Calculated properties

With r²SCAN+rVV10, we obtain for the reaction RuO4 → RuO3* + O* at a full inhibitor layer of 1-hexyne (bound by BuCCH → C6H9* + ½ H2; 6.1 per nm²) on bare Cu(111) (1.48 nm² cell) (remark: not checked against measurements; the inhibitors move aside, over an unknown barrier) a reaction energy (from the separated reactants to the adsorbed products) of -2.07 eV.
Calculations on *CH₃CH₂CH₃ → *CH₃CH₂CH₂ + *H on the Hf/N-terminated HfN(100) facet with rev-vdW-DF2 (remark: not checked against measurements; the program warned about an electronic state) yield a reaction energy (each species adsorbed separately) of -0.11 eV.
Calculations on the reaction O-H* + Ta(NMe2)5 → O-Ta(NMe2)4* + HNMe2 (Ta(NMe2)5 = pentakis(dimethylamido)tantalum) on methyl-functionalized amorphous SiO₂ (model of SiOCH) with 2.8 Si-CH₃/nm² and 1.4 OH/nm² (A = 1.45 nm² per cell) with optB88-vdW//r²SCAN+rVV10 (remark: not checked against measurements; one patch of a glass that a learned potential made; the slab may have a lower form) yield a reaction energy (from the separated reactants to the adsorbed products) of -1.95 eV, a reaction energy (from the separated reactants to the separated products) of -1.61 eV and a desorption energy of the gaseous product of 0.34 eV.
Calculations on the reaction CHCHCCH₂O* + O* → CCHCCH₂O* + OH* on the Ru(101̄1) surface with rev-vdW-DF2 (remark: not checked against measurements) yield a reaction energy (each species adsorbed separately) of 0.46 eV.
With optB88-vdW//rev-vdW-DF2, we obtain for the reaction (Cp)* → CHCHCHCHCH* on Si-terminated TaSi2(10-12) (remark: not checked against measurements) a reaction energy (each species adsorbed separately) of -0.22 eV.
Calculations on the reaction TaCl5 → TaCl4* + Cl* at a full inhibitor layer of butanethiol (bound by BuSH → C4H9S* + ½ H2; 5.9 per nm²), less one molecule per cell, on clean Mo(110) (A = 1.54 nm² per cell) with r²SCAN+rVV10 (remark: not checked against measurements) yield a reaction energy (from the separated reactants to the adsorbed products) of -0.51 eV.
With HSE06-D3(BJ)//r²SCAN+rVV10, we obtain for the reaction OH* + EtSH → SEt* + H2O (surface group's replacement) on hydroxylated wurtzite ZnO(0001) (5.6 bridging OH nm⁻²) (A = 1.08 nm² per surface cell) (remark: not checked against measurements; the polar slab has an unscreened field; the product isn't quite the equation's) a reaction energy (from the separated reactants to the separated products) of -0.91 eV, a reaction energy (from the separated reactants to the adsorbed products, before desorption) of -1.97 eV and a desorption energy of the gaseous product of 1.06 eV.
Calculations on CHCHCO* → CHCHC* + O* on Rh(211) with optB88-vdW//rev-vdW-DF2 (remark: not checked against measurements) yield a reaction energy (each species adsorbed separately) of -0.41 eV.
Calculations on cyclo[CH(SiCl₃)CHCHCHCH]* → cyclo[CH(SiCl₂)CHCHCHCH]* + Cl* on Si-terminated RhSi(011) (MnP type, b < a < c) with RPBE//rev-vdW-DF2 (remark: not checked against measurements) yield a reaction energy (each species adsorbed separately) of -0.87 eV.
With rev-vdW-DF2, we obtain for the reaction Ru(chd)(CO)* → Ru(CO)* + chd* on Ru/Si-terminated CsCl-type RuSi(110) (chd: 1,3-cyclohexadiene) (remark: this method puts whole depositions too far uphill) a reaction energy (each species adsorbed separately) of 0.97 eV.
With HSE06-D3(BJ)//r²SCAN+rVV10, we obtain for the reaction BH2* + H* → BH* + H2(g) (elimination from an adsorbed fragment; the group's H leaves with the other site's H) at the two atoms of one dimer (Si-BH2 and Si-H) on H/Si(001)-(2×1), H-covered everywhere but the reaction site (A = 2.36 nm² per surface cell) (remark: not checked against measurements) a reaction energy (to the separated products, at the best site found) of 1.70 eV.
Calculations on SiF₃CH₃(ads) → SiF₂CH₃(ads) + F(ads) on Si-terminated tetragonal WSi₂(112) with r²SCAN+rVV10//rev-vdW-DF2 (remark: not checked against measurements) yield a reaction energy (each species adsorbed separately) of -0.93 eV.
Calculations on the reaction AlH2(CH3)* → AlH(CH3)* + H* on Al-terminated γ-TiAl(110) with optB88-vdW//rev-vdW-DF2 (remark: this method puts whole depositions too far uphill) yield a reaction energy (each species adsorbed separately) of -0.41 eV.
With rev-vdW-DF2, we obtain for the reaction Sc(acac)2* → Sc(acac)* + acac* on Al/Sc-terminated Al3Sc(111) (acac: acetylacetonate) (remark: this method puts whole depositions too far uphill) a reaction energy (each species adsorbed separately) of 0.62 eV.
Calculations on CH₃C* → CH₂C* + H* on Ir(211) with RPBE//rev-vdW-DF2 (remark: not checked against measurements) yield a reaction energy (each species adsorbed separately) of -0.04 eV.
With RPBE//rev-vdW-DF2, we obtain for the reaction Pt(acac)* → Pt(CH3C(O)CHC(CH2)O)* + H* on Pt(111) (acac: acetylacetonate) (remark: this method puts whole depositions too far uphill) a reaction energy (each species adsorbed separately) of 0.76 eV.
Calculations on CHCC* dissociation into CH* and C2* on the Al/Ni-terminated NiAl(110) surface with r²SCAN+rVV10//rev-vdW-DF2 (remark: not checked against measurements) yield a reaction energy (each species adsorbed separately) of 0.04 eV.
Calculations on the reaction O-H* + HfCp(NMe2)3 → O-Hf(NMe2)3* + CpH (HfCp(NMe2)3 = (cyclopentadienyl)tris(dimethylamido)hafnium) on OH-terminated amorphous HfO₂ (6.7 OH nm⁻²) (A = 1.19 nm² per cell) with HSE06-D3(BJ)//r²SCAN+rVV10 (remark: not checked against measurements; one patch of a glass that a learned potential made) yield a reaction energy (from the separated reactants to the separated products, with the surface annealed) of -0.93 eV.
Calculations on the reaction Ga (second layer) + Ge (top layer) → Ga (top layer) + Ge (second layer) (direct exchange between the top two layers; the two bonded atoms swap places directly, with no adatom or vacancy to help) on unpassivated, adsorbate-free Ge(001) surface, 2×1 (A = 2.56 nm² per surface cell) with HSE06-D3(BJ)//r²SCAN+rVV10 (remark: not checked against measurements) yield a reaction energy of -0.24 eV and a reaction energy (to the product, at the best site found) of -0.43 eV.
With rev-vdW-DF2, we obtain for the SiF₂I₂* → SiF₂I* + I* step on the Si-terminated IrSi(011) slab (axes b < a < c) (remark: not checked against measurements) a reaction energy (each species adsorbed separately) of -1.86 eV.
Calculations on the reaction cyclo[CCCCHCHCH]* → CCHCHCHCC* on Al-terminated Al3Ti(110) with RPBE//rev-vdW-DF2 (remark: not checked against measurements) yield a reaction energy (each species adsorbed separately) of 0.92 eV.
With rev-vdW-DF2, we obtain for the reaction Ru(Me-amd)(CO)* → Ru(CO)* + Me-amd* on Al-terminated RuAl(100) (Me-amd: N,N'-dimethylacetamidinate) (remark: this method puts whole depositions too far uphill) a reaction energy (each species adsorbed separately) of 0.06 eV.
With r²SCAN+rVV10, we obtain for the reaction C10H23OSi* + H* → C10H24OSi at a full inhibitor layer of (dimethylamino)dimethyl(octyl)silane (bound by SiMe2(nOct)(NMe2) + H* → SiC10H23* + C2H7N; 2.7 per nm²) on amorphous Al2O3 with 7.2 OH per nm² (1.11 nm² cell) (remark: this method missed its lab check on layers' densities and losses; one patch of a glass that a learned potential made; the slab has a lower form) a reaction energy (to the adsorbed products) of 0.27 eV, a reaction energy (to the separated products) of 1.93 eV and a desorption energy of the gaseous product of 1.67 eV.
Calculations on the reaction Si-O + NH3 → Si-NH2 + H-O of one molecule with one Si-O bond in organosilicate glass (SiCOH) with CH3/Si = 1 (Si₂₂C₂₂O₃₃H₆₆ model) (at one Si–O–Si linkage of 140°, 1.63 Å breaking bond selected for a low-energy saddle point, target Si bonded to 3 O and 1 C, leaving O to 2 Si) with r²SCAN on r²SCAN+rVV10 geometries (remark: the same calculation in r2SCAN+rVV10 missed its lab check on reaction energies; the glass is a bond-switching model) yield a reaction energy (from the free gas and the empty glass, negative if favourable) of 0.50 eV.
With optB88-vdW//rev-vdW-DF2, we obtain for the reaction Ta(NH2)Cp(CO)* → Ta(NH2)(Cp)* + CO* on N-terminated ε-TaN(10-11) (remark: this method puts whole depositions too far uphill) a reaction energy (each species adsorbed separately) of 0.85 eV.
Calculations on the reaction Hf(NMe2)4 → C8H23HfN4* + H* (by C-H scission; Hf(NMe2)4 = tetrakis(dimethylamido)hafnium) at a full inhibitor layer of butylphosphonic acid (bound by BuPO3H2 → PC4H10O3* + H*; 3.8 per nm²) on clean (001) surface of C54-TiSi₂ (A = 1.57 nm² per cell) with rev-vdW-DF2//r²SCAN+rVV10 (remark: not checked against measurements; the slab has a lower form) yield a reaction energy (from the separated reactants to the adsorbed products) of 0.57 eV.
Calculations on the reaction O-H* + Ru(tmm)(CO)3 → O-Ru(CO)3(tmm·H)* (Ru(tmm)(CO)3 = tricarbonyl(trimethylenemethane)ruthenium) at a full inhibitor layer of butanethiol (bound by BuSH + OH* → C4H9S* + H2O; 3.0 per nm²) on hydroxylated monoclinic ZrO2(-111), with 4.5 bridging OH per nm² (1.33 nm² cell) with r²SCAN+rVV10 (remark: not checked against measurements; other bonds change too) yield a reaction energy (from the separated reactants to the adsorbed products) of -0.06 eV.
Calculations on the reaction Si-N + HF → Si-F + H-N of one molecule with one Si-N bond in a-SiN:H with 20 at.% H (Si₄₄N₆₂H₂₆ model) (one representative bond, d(Si–N) = 1.8 Å, forming ∠Si–N–Si = 113° and 140°, attacked Si bound to 4 N, leaving N to 3 Si) with r²SCAN+rVV10 (remark: this method missed its lab check on reaction energies; the glass is a bond-switching model; the attacked bond doesn't fully break) yield a reaction energy (from the free gas and the empty glass, negative if favourable) of 0.44 eV.
With RPBE//r²SCAN+rVV10, we obtain for the ligand transfer F* + SiCl4 → Cl* + SiFCl3, which hands Cl to the added Al atom (originally bonded to 5 F; already with 2 Cl in place of as many F) on α-AlF3(01-12) with one added AlF3 unit (1.92 nm² cell) (remark: not checked against measurements; other bonds change too; the product has a lower form) a reaction energy (from the separated reactants to the separated products) of 0.39 eV and a desorption energy of the gaseous product of -0.04 eV.
With rev-vdW-DF2, we obtain for the reaction MoO2Br2* + H* → MoO2Br* + HBr* on Si-terminated tetragonal MoSi2(112) (remark: this method puts whole depositions too far uphill; the surface itself rearranges) a reaction energy (each species adsorbed separately) of 0.71 eV.
Calculations on the reaction H* + H* → H2(g) (recombinative desorption) at a threefold atom at the trench's edge and the dimer atom that it bears (Ga-H and As-H) on β2 phase of the otherwise clean GaAs(001)-(2×4) surface (A = 2.55 nm² per surface cell) with r²SCAN+rVV10 (remark: not checked against measurements) yield a reaction energy (to the separated products) of 0.30 eV, a reaction energy (to the adsorbed products, before desorption) of 0.23 eV and a desorption energy of the gaseous product of 0.07 eV.
With r²SCAN+rVV10//rev-vdW-DF2, we obtain for the reaction SiN(C(CH3)(NCH(CH3)2))(CH(CH3)2)* → iPr-amd* + Si* on Co(0001) (iPr-amd: N,N'-diisopropylacetamidinate) (remark: not checked against measurements; its magnetic state may differ from rev-vdW-DF2's) a reaction energy (each species adsorbed separately) of 0.34 eV.